Calculated properties

Within r2SCAN, the undissociated basal screw dislocation in gallium nitride [P63mc] (Burgers vector 1/3⟨11-20⟩, line along ⟨11-20⟩, core structure: glide set, reconstructed with a double period, dipole array with cores 16 Å apart) (remark: not checked against measurements) is found to have a most acute bond angle at the dislocation core of 86 degrees, a widest bond angle at the dislocation core of 133 degrees, a (ΔV/V_bulk)_min of the atomic Voronoi cells at the core of -10.9 % and a most positive relative deviation of a core atom's Voronoi cell volume from its bulk value of 18.8 %.

The negative Frank partial dislocation in indium phosphide [F-43m] (Burgers vector 1/3⟨111⟩, line along ⟨110⟩, fault plane (111), lowest core structure found, dipole array with cores 18 Å apart) was studied in r2SCAN (remark: not checked against measurements), where its most acute bond angle at the phosphorus core equals 72 degrees, its upper limit of the bond-angle range at the P core equals 144 degrees, its min. ΔV_Voronoi/V_bulk, P core equals -10.6 % and its most positive relative deviation of an atom's Voronoi cell volume from its bulk value at the P core equals 16.6 %.

The negative Frank partial dislocation in silicon carbide [F-43m] (Burgers vector 1/3⟨111⟩, line along ⟨110⟩, fault plane (111), lowest core structure found, dipole array with cores 13 Å apart) was studied in r2SCAN (remark: not checked against measurements; the cell has little or no gap, so it may not be converged), where its most acute bond angle at the silicon core equals 77 degrees and its upper limit of the bond-angle range at the Si core equals 150 degrees.

Within r2SCAN, the undissociated 60° dislocation in aluminum phosphide [F-43m] (Burgers vector 1/2⟨110⟩, line along ⟨110⟩, glide plane (111), core structure: shuffle set, with a fivefold column, dipole array with cores 18 Å apart) (remark: not checked against measurements) is found to have a most acute bond angle at the phosphorus core of 71 degrees, an upper limit of the bond-angle range at the P core of 144 degrees, a min. ΔV_Voronoi/V_bulk, P core of -8.6 % and a most positive relative deviation of an atom's Voronoi cell volume from its bulk value at the P core of 9.0 %.